Simulation summary

Compound  Case  Functional  Remark  Result
hydroxylated α-Al2O3(0001) surface with 15.3 nm⁻² of bridging OH  reaction O-H* + WCl6 → O-WCl5* + HCl (first ligand exchange), simulation box cross-sectional area: 1.37 nm2  r2SCAN+rVV10  this method missed its lab check on barriers; a higher saddle may lie on the way; other bonds change too; the saddle covers only a later part of the step  effective barrier with desorption included (largest climb from any state to a later one along the reaction path) 0.52 eV
O vacancy close to the o-HfO2(100)/a-SiO2 heterointerface  o-HfO2, d = 3.0 Å from interface 2, 4 Hf neighbours  HSE06 hybrid DFT  one site in one model  total spin magnetic moment (q = 0) 0.00 Bohr magnetons; minimum Hf–Hf distance across the vacancy (q = 0) 3.36 Å
GaAs  C(i) defect, charge 0, Cs but nearly C2v symmetry, local vibrational mode: the highest of 2, mainly a stretch of As-C  r2SCAN meta-GGA  the ground state's spin is unsure  harmonic isotope shift ν(¹³C) − ν(¹²C) for substitution of the defect C atom -27.2 cm^-1
amorphous Ga-Zn mixed oxide with a molar Ga-to-Zn ratio of 2:1  O atom (neighbours Ga at 1.80 Å (which has 3 O), Ga at 1.84 Å (4 O), Zn at 2.00 Å (4 O); 2.81 Å from the defect) at an O vacancy (charge +1; the missing O was bonded to 2 Ga and 1 Zn; nearest metals Ga at 1.7 Å, Ga at 1.7 Å, Zn at 2.1 Å, Zn at 3.6 Å and Zn at 3.8 Å)  HSE06 on r2SCAN geometries  not checked against measurements; a learned potential made the glass; this form is never the stable one in HSE06  A_iso(¹⁷O) -33.8 MHz; ¹⁷O HFC tensor principal value of least magnitude -24.3 MHz; intermediate-magnitude ¹⁷O A-tensor principal component -24.9 MHz; largest-magnitude principal component of the oxygen-17 hyperfine interaction -52.3 MHz